When a 4-atom Pt cluster on monolayer MoSe2 (lowest flat-lying form) is calculated with r2SCAN+rVV10, the minimum intra-cluster Pt-Pt bond length is 2.55 Å, the shortest adsorbate–Se(surface) distance is 2.33 Å, the cluster charge by Bader (QTAIM) partitioning is -0.28 e, the cluster-projected net spin moment, Hirshfeld scheme is 1.6 μB and the cluster–support adhesion energy, E_adh (gas-phase cluster fixed in the adsorbed geometry as reference, positive for binding) is 3.43 eV.